K2NiF4-type Rb2ZnF4: theory against experiment

### Lattice constant a
| source | value | notes |
|---|---|---|
| hybrid DFT (HSE06) | 4.172 Å | calculated |
| DFT-PBEsol | 4.135 Å | calculated |
| DFT (r2SCAN) | 4.133 Å | calculated |
| measured | 4.104 Å | K2NiF4 type |

### Lattice constant c
| source | value | notes |
|---|---|---|
| DFT-PBEsol | 13.57 Å | calculated |
| hybrid DFT (HSE06) | 13.78 Å | calculated |
| DFT (r2SCAN) | 13.68 Å | calculated |
| measured | 13.28 Å | K2NiF4 type |

### Melting point
| source | value | notes |
|---|---|---|
| PET-MAD corrected by r2SCAN, by thermodynamic integration | 839 K | calculated |
| measured | 640 °C, or 913 K | - |